compound	symmetry	case	functional	total magnetic moment per atom [μB per atom]
trigonal Ag$_{2}$CrO$_{2}$	P$\bar{3}$m1, no. 164	(10$\bar{1}$0) surface plane, 5.0-Å-thick slab	MS-B86bl	0.53
Fe$_{5}$Ni$_{6}$Ge	-	(001)-oriented film, ≈10-Å-thick layer, indices in the ordered crystal's lattice basis	GAM	1.48